| Formula | Symmetry | Case | Functional | Remark | Result |
|---|---|---|---|---|---|
| InSb5Te9 | P3m1 | neutral Te vacancy (site 5 of 9), 45-atom cell | HSE06+D3(BJ) | doubtful: the run may have ended in a false, metastable or unconverged electronic or spin state | calculated energy gap between occupied and unoccupied states 0.101 eV |
| monoclinic Ga$_2$AsSb | Cm | Zn substituting for Ga (Zn$_{Ga}$) (site 4 of 8), substituted fraction x = 1/24 | BEEF-vdW | - | calculated energy gap between occupied and unoccupied states 0.000 eV |
| orthorhombic Ge$_5$Si$_2$ | Imma | neutral Si vacancy defect (Vac$_{Si}$), simulation box of 28 atoms | WC | - | calculated energy gap between occupied and unoccupied states 0.000 eV |
| rhombohedral Si$_7$CGe$_6$ | R3 | neutral interstitial F atom (F$_{i}$), simulation box of 28 atoms | r2SCAN0 | - | calculated energy gap between occupied and unoccupied states 0.000 eV |
| monoclinic Co$_3$C$_2$Se$_2$O$_{10}$ | C2/m | - | GGA-PBEsol | doubtful: the moment doesn't fit the electron count, so bands are partly filled on this k-mesh | calculated energy gap between occupied and unoccupied states 0.000 eV |
| monoclinic In$_4$SnO$_8$ | C2/m | neutral In vacancy defect (Vac$_{In}$) (4-fold site), simulation box of 26 atoms | revPBE0 | - | calculated energy gap between occupied and unoccupied states 2.717 eV; total spin magnetic moment of the cell 3 μB; highest spin magnetic moment among all atomic sites 0.768 μB |
| orthorhombic Sr$_2$ZrO$_4$ | Pbam | P substituting for O (P$_{O}$) (5-fold site), substituted fraction x = 1/16 | r²SCAN | - | calculated energy gap between occupied and unoccupied states 0.853 eV |
| laitakarite (Bi$_4$Se$_3$) | - | Au substituting for Bi (Au$_{Bi}$) (3-fold site), substituted fraction x = 1/16 | HSE06+D3(BJ) | - | calculated energy gap between occupied and unoccupied states 0.000 eV |